First-principles data

rhombohedral Ba2 La1 O6 Ru1 (space group R-3, no. 148) by PBEsol+DMFT (remark: not the ground state) => largest long-lived d-shell local moment in the paramagnetic state 2.403 μB, maximum equal-time d-shell moment 2.712 μB
YGaGe (space group P3m1) by r²SCAN-L => D(E) averaged from about 0.4 eV below to about 0.4 eV above E<sub>F</sub> 0.190 states/eV per atom
Sc4GaC2Sb (space group P-6m2), (11-20) surface, 6.6 Å film by DFT (PBEsol) => work function 2.99 eV
Mo<sub>3</sub>S<sub>5</sub>Te, neutral point defect v<sub>S</sub> (site 4 of 5) in a sheet, 27-atom host supercell by DFT (PBEsol) => computed widest DOS gap near the Fermi level E<sub>F</sub> 1.067 eV, computed electronic gap between occupied and empty levels 1.067 eV
Sc<sub>6</sub>SnSe<sub>5</sub> (space group C2/m), neutral point defect Sn<sub>Se</sub> (site 1 of 3), 36-atom supercell, referenced to the pure elements by BEEF-vdW (remark: doubtful: it includes the strain energy of another functional's geometry) => defect formation enthalpy ΔH<sub>f</sub> 2.10 eV
NiSe<sub>2</sub>V<sub>2</sub>O<sub>10</sub> (space group P-1), neutral point defect Ni<sub>i</sub>, 30-atom supercell, referenced to the pure elements by DFT (PBEsol) (remark: doubtful) => defect formation enthalpy ΔH<sub>f</sub> 0.86 eV
RbGaSbH (space group P3m1) by HISS => computed band-gap energy 1.65 eV
Sr<sub>6</sub>RhPt (space group P-31c) by r2SCAN meta-GGA => lattice parameter a 7.366 Å, cell length c 14.19 Å